Computed values

OSc$_{2}$Y$_{2}$ (P4/mmm), pressure: 4 GPa by r²SCAN → lattice constant a 4.963 Å, lattice constant c 4.222 Å, density 4.531 g/cm³, mean distance to the nearest neighbour 2.488 Å, shortest distance from O to its first shell of neighbours 2.111 Å, longest distance from O to its first shell of neighbours 2.111 Å